Calculated properties

According to r2SCAN, ScAgGa (P-62m, No. 189) has a density of 6.713 g/cm³, a mean distance to the nearest neighbour of 2.761 Å, a lattice constant a of 7.456 Å, a lattice constant c of 3.430 Å and a mean distance from the Ag site to its 9 nearest neighbours of 2.802 Å. At the r2SCAN level, Zn6NAsBi2 (Fm-3m) shows a density of 7.886 g/cm³, a mean distance to the nearest neighbour of 2.332 Å, a lattice constant a of 9.115 Å and a mean distance from the Zn site to its first shell of neighbours of 2.051 Å.